Simulation summary

Task: estimate the PBEsol result for the B_C defect in HgCoC4N4S4 [I-4] (dopant: B, 12.5%).
Answer: net spin magnetization integrated over the cell 7 Bohr magnetons and max. atomic spin moment m_s 2.441 Bohr magnetons

Task: estimate the rVV10 result for the neutral V_Ba defect in BaPb2I6 [R-3m] (36-atom supercell).
Answer: net spin magnetization integrated over the cell 1.96 Bohr magnetons and max. atomic spin moment m_s 0.236 Bohr magnetons

Q: What does r2SCAN give for the neutral V_As defect in Ba2Mn2As2O [C2/m] (28-atom supercell) (remark: doubtful: the moment doesn't fit the electron count, so bands are partly filled on this k-mesh)?
A: The net spin magnetization integrated over the cell is 0.501 Bohr magnetons and the max. atomic spin moment m_s is 3.925 Bohr magnetons.

Q: What does r2SCAN give for the neutral V_F defect in K2IrF6 [P-3m1] (27-atom supercell)?
A: The net spin magnetization integrated over the cell is 2 Bohr magnetons and the max. atomic spin moment m_s is 0.509 Bohr magnetons.